DFT results

a-SiO$_2$ (4.1 OH/nm²), reaction O-H* + Ru(tmm)(CO)3 → O-Ru(CO)3(tmm·H)* (Ru(tmm)(CO)3 = tricarbonyl(trimethylenemethane)ruthenium) at a full inhibitor layer of butyltrihydroxysilane (bound by Si(nBu)(OH)3 + H* → SiC4H11O2* + H2O; 2.8 per nm²), less one molecule per cell,, surface cell area 1.45 nm², p = 10 Pa / transition-state theory on ωB97M-V//r²SCAN+rVV10 (remark: not checked against measurements; one patch of a glass that a learned potential made; the product can fall back, so it assumes a further step that takes 1 s; the slab has a lower form; with estimated vibrations) / log10 of the site-normalized net reaction rate in s⁻¹ at 150 °C, with competing channels neglected: -5.6 / log10 of the site-normalized net reaction rate in s⁻¹ at 250 °C, with competing channels neglected: -7.3 / log10 of the site-normalized net reaction rate in s⁻¹ at 350 °C, with competing channels neglected: -8.4